Calculated properties

Formula  System  Method  Remark  Result
bare monoclinic HfO2(001)  surface Hf atom (bonded to 4 O, and to 2 O of the adsorbate; 0.8 Å below the adsorbate-free surface's top heavy atom) beside intact adsorbed CoCp(CO)2, coverage 0.95 per nm²  PBEsol ΔSCF on r2SCAN+rVV10 geometries  its lab check passed, but had no case like this; the surface is metastable, as it has a lower form; its calibration, in a metal, may not carry over; a bond of the surface opens; less sure, as electrons probably drifted into a level that the hole pulls down; less sure for a transition metal in a compound  core-level Hf 4f7/2 binding energy (from the vacuum level of the adsorbate-free surface, calibrated to one measured line) 21.69 eV
amorphous Al2O3 with 7.2 OH per nm²  Hf atom (bonded to 4 O, and to 3 O of the surface) of intact adsorbed Hf(OiPr)4, coverage 0.45 per nm²  r2SCAN ΔSCF on r2SCAN+rVV10 geometries  its lab check passed, but had no case like this; one small patch, and a learned potential made the glass; the surface is metastable, as it has a lower form; its calibration, in a metal, may not carry over; less sure for a transition metal in a compound  core-level Hf 4f7/2 binding energy (from the vacuum level of the adsorbate-free surface, calibrated to one measured line) 21.25 eV
Mo(110), with half a layer of O in threefold hollows (2×1)  Hf atom (bonded to 10 C and 2 Cl, and to O of the surface) of intact adsorbed HfCp2Cl2, coverage 0.89 per nm²  RPBE ΔSCF on r2SCAN+rVV10 geometries  its lab check passed, but had no case like this; its calibration, in a metal, may not carry over; less sure for a transition metal in a compound  core-level Hf 4f7/2 binding energy (from the Fermi level, calibrated to one measured line) 16.66 eV